EAM (force field) gives Ag4PtCu4 in I4/mmm, #139 a C44 of 63.45 GPa, a highest zone-center phonon frequency of the computed cell of 193.4 cm-1, a Poisson's ratio from the Hill-averaged bulk and shear moduli of 0.360, a v_L (polycrystal) of 3.988 km/s, a speed of sound (shear waves, polycrystal) of 1.867 km/s and a θ_D from elastic constants of 255.6 K.

PBEsol+DMFT gives a neutral O vacancy (site 1 of 3) in BaMnO3 in R3m (30-atom cell) a largest screened d-shell local moment in the paramagnetic phase of 3.767 μ_B and a maximum short-time (τ = 0) d-shell moment of 3.877 μ_B.

PET-MAD-S 1.6 (machine-learned potential) predicts that In3RhIr2TiZr2 in Amm2, #38 has a speed of sound (shear waves, polycrystal) of 2.287 km/s and a θ_D from elastic constants of 290.2 K.

OFR2 gives a (010)-cut slab of GaNi2P (thickness t ≈ 8 Å (ordered-cell indices), Sb substitution at the outermost P sites) an electron work function of 4.6 eV.

r2SCAN meta-GGA gives the (110) surface plane of HgS in P4_2/mnm, #136 (12.7 Å slab) a theoretical band gap E_g of 0.8 eV. Measurements on bulk HgS (red HgS, P3121) find a band gap of 2.1 eV.

DFT-LDA gives InZn3Co8Mn4 in Pm-3m, #221 a DOS within ~0.4 eV of E_F of 1.083 states/eV per atom, an electron spin polarization in an energy window around E_F of 51.14 %, a G_Hill of 78.56 GPa, a Young's modulus E in the Hill approximation of 211.5 GPa, a highest zone-center phonon frequency of the computed cell of 313.7 cm-1 and a largest single-site spin moment (m_max) of 2.462 μ_B.

r2SCAN meta-GGA predicts that Al3Ga2InScN7 in Cm, #8 has a mean bond length at the Ga site for 4-fold coordination of 1.963 Å and a mean bond length at the In site for 4-fold coordination of 2.141 Å.

DFT-LDA predicts that the (110) surface plane of W2Ti2C3 in C2/m, #12 (8.7 Å slab) has a DOS within ~0.2 eV of E_F of 0.535 states/eV per atom.

PET-OMat-S (machine-learned potential) predicts that Ni5Mo in Cmmm, #65 has a softest optical mode frequency at q = 0 (negative if unstable) of 172.2 cm-1.

DFT (PBEsol) predicts that a P-on-Ge substitution (P_Ge) (site 5 of 5) in Sn6CGe5 in P1, #1 (1 of 10 replaced) has a DOS within ~0.4 eV of E_F of 0.232 states/eV per atom.

OFR2 predicts that Br substituting for Se in La3Se4 in I-43d (1 in 16) (remark: doubtful: it includes the strain energy of another functional's geometry) has a ΔE_sub of 0.8 eV.

r2SCAN meta-GGA gives Zr3Hf3C2N4 in P3m1, #156 a lattice parameter a of 3.251 Å and a lattice constant c of 15.95 Å.

DFT (PBEsol) predicts that the (110) surface plane of PtRu2Sc3 in P4/mmm, #123 (9.1 Å slab) has an electron work function of 4.1 eV.

DFT (PBEsol) predicts that a H-on-N substitution (H_N) (site 1 of 5) in V2TiHf2N5 in R3m, #160 (1 of 20 replaced) has a DOS within ~0.4 eV of E_F of 0.444 states/eV per atom, an electron spin polarization in an energy window around E_F of 0.10 % and a largest single-site spin moment (m_max) of 0.951 μ_B.

r2SCAN+D3(BJ) predicts that a two-dimensional (2D) nanosheet of AsSe2 in C2/m, #12 (1 monolayer) has a CBM effective mass of 0.36 m₀.

BEEF-vdW predicts that the (11-20) surface plane of ZrHfCSb in P-3m1, #164 (8.5 Å slab) has a DOS within ~0.2 eV of E_F of 0.439 states/eV per atom.

DFT (PBEsol) predicts that Na4Ba4Se3SF4 in I4mm, #107 has an energy of mixing ΔE_mix (reference states: BaNaSeF and BaNaSF, both in space group P4/nmm) of 2.137 meV atom⁻¹.

HSE06 hybrid DFT predicts that a neutral Cu-on-W antisite in WPtCu in P4/nmm (54-atom cell, from the pure elements) (remark: doubtful: it includes the strain energy of another functional's geometry) has a defect formation enthalpy ΔH_f of 1.3 eV.

TM predicts that SnHgNa2Se4 in I-4, #82 (remark: doubtful: it includes the strain energy of another functional's geometry) has a ΔE_f of -0.6 eV per atom.

PBE0-1/3 gives a S-on-Se substitution (S_Se) in GdNaSe2 in R-3m, #166 (doped with 12.5% sulfur) a theoretical largest gap near E_F of 3.561 eV, a theoretical energy gap between occupied and unoccupied states of 3.561 eV, a total magnetic moment per cell of 28 μ_B and a largest single-site spin moment (m_max) of 7.037 μ_B.

HSE06 hybrid DFT gives the (001) surface plane of In2Au5 in C2/c, #15 (15.0 Å slab) a DOS within ~0.2 eV of E_F of 0.270 states/eV per atom.

DFT (PBEsol) gives the (11-20) surface plane of ZnSe in R3m, #160 (8.0 Å slab) a surface formation energy of 0.4 J/m². Experiment gives ZnSe (F-43m) a surface energy of 0.6 J/m² ((110) face, fracture energy, fracture experiments).

r2SCAN meta-GGA gives a neutral vacancy on the Ti sublattice (V_Ti) (next to 3 C, 1 N and 2 O) in Ti8C4NO3 in R-3m, #166 (relative to the pure elements, supercell of 32 atoms) a defect formation enthalpy ΔH_f of 4.2 eV.

MS1 gives the (110) surface plane of GaRuMg in I4mm, #107 (13.5 Å slab) (remark: doubtful: it includes the strain energy of another functional's geometry) a surface formation energy of 1.6 J/m².

r2SCAN+SOC gives La4AgAl in P4/mmm an average volume per atom of 30 Å³/atom.

SCAN+rVV10 predicts that In5PtY3 in P31m, #157 has a DOS within ~0.4 eV of E_F of 0.273 states/eV per atom.

MS-PBEl gives Al3Ga5As7Sb in Pm, #6 a theoretical largest gap near E_F of 0.560 eV and a theoretical energy gap between occupied and unoccupied states of 0.560 eV.

HSE06+D3(BJ) predicts that Ga3In5Te2Se6 in P1, #1 has a theoretical largest gap near E_F of 1.240 eV and a theoretical energy gap between occupied and unoccupied states of 1.240 eV.

r2SCAN+D3(BJ) gives BiAgMg in P4/nmm, #129 an average volume per atom of 23 Å³/atom.

HSEsol gives MnBi2Pd3O8 in P-1, #2 a largest single-site spin moment (m_max) of 2.840 μ_B.

DFT (PBEsol) predicts that LaPS in Pnma, #62 has a ΔE_f of -1.7 eV per atom.

HSE06 hybrid DFT gives Ta15GeCo8 in Imm2, #44 (remark: doubtful: the average over energy may be far from the value at the Fermi level itself, and can even change the other way) a DOS within ~0.4 eV of E_F of 0.632 states/eV per atom.